Calculated properties

## gaseous W(OH)4, name: tetrahydroxotungsten
ωB97M-V//ωB97X-D3(BJ) results
spin multiplicity of the ground state: 1

## gaseous Mo(PF3)4⁻, anion of: tetrakis(trifluorophosphine)molybdenum
ωB97M-V//ωB97X-D3(BJ) results
spin multiplicity of the ground state: 2

## gaseous FeCl
ωB97M-V//PBE0-D3(BJ) results
remark: spin-contaminated; a ground state's spin is unsure
ground-state spin multiplicity: 4

## gaseous IrHF, name: fluorohydridoiridium
ωB97M-V//ωB97X-D3(BJ) results
remark: a ground state's spin is unsure
spin multiplicity of the ground state: 2